DFT results

According to SCAN, RbBiO$_3$ [Pm-3m, No. 221] has a calculated E$_{gap}$ of 0.00 eV.
At the HSE06@PBE level, K$_3$MoI$_6$ [Fm-3m, No. 225] (at the lattice parameters of K$_3$MoBr$_6$) shows a calculated E$_{gap}$ of 2.46 eV.